DFT results

At the AMSET without the carriers' screening of phonons (r2SCAN's bands fitted to HSE06's, with spin-orbit coupling) level, tetragonal AuSrBaSb [No. 129] (temperature: 300, bands: hse06, carriers: holes, doping: 19) shows a mobility of holes at 300 K by AMSET of 111 cm²/(V s), a mobility of holes at 300 K by AMSET along the second-best axis of 126 cm²/(V s), a share of polar phonons in the pure crystal's scattering of holes at 300 K of 94 %, a rate at which polar phonons scatter holes in the pure crystal at 300 K of 42.7 per ps, a mobility with 10¹⁹ holes per cm³ at 300 K by AMSET of 93 cm²/(V s) and a conductivity with 10¹⁹ holes per cm³ at 300 K by AMSET of 150 S/cm.
At the AMSET without the carriers' screening of phonons (r2SCAN's bands fitted to HSE06's, with spin-orbit coupling) level, orthorhombic NaGe3P3 [No. 26] (temperature: 300, bands: hse06, carriers: holes, doping: 19) shows a mobility of holes at 300 K by AMSET of 106 cm²/(V s), a mobility of holes at 300 K by AMSET along the second-best axis of 50 cm²/(V s), a share of polar phonons in the pure crystal's scattering of holes at 300 K of 90 %, a rate at which polar phonons scatter holes in the pure crystal at 300 K of 27.3 per ps, a mobility with 10¹⁹ holes per cm³ at 300 K by AMSET of 60 cm²/(V s) and a conductivity with 10¹⁹ holes per cm³ at 300 K by AMSET of 96 S/cm.
At the AMSET without the carriers' screening of phonons (r2SCAN's bands fitted to HSE06's, with spin-orbit coupling) level, CaAl2Si2-type BaCd2As2 [P-3m1] shows a mobility of holes at 300 K by AMSET of 112 cm²/(V s), a peak power factor with holes at 300 K by AMSET of 7.5 μW/(cm K²), a Seebeck coefficient with 10¹⁹ holes per cm³ at 300 K by AMSET of 205 μV/K, a peak figure of merit with holes at 300 K for an assumed lattice of 0.17, a mobility of holes at 300 K by AMSET along the second-best axis of 137 cm²/(V s) and a rate at which polar phonons scatter holes in the pure crystal at 300 K of 45.2 per ps.
At the AMSET (r2SCAN's bands fitted to HSE06's, with spin-orbit coupling) level, tetragonal BaLi2GeSe4 [No. 121] (temperature: 300, bands: hse06, carriers: holes, doping: 19) shows a mobility of holes at 300 K by AMSET of 18 cm²/(V s), a mobility of holes at 300 K by AMSET along the second-best axis of 22 cm²/(V s), a share of polar phonons in the pure crystal's scattering of holes at 300 K of 98 %, a rate at which polar phonons scatter holes in the pure crystal at 300 K of 122.3 per ps, a mobility with 10¹⁹ holes per cm³ at 300 K by AMSET of 29 cm²/(V s) and a conductivity with 10¹⁹ holes per cm³ at 300 K by AMSET of 46 S/cm.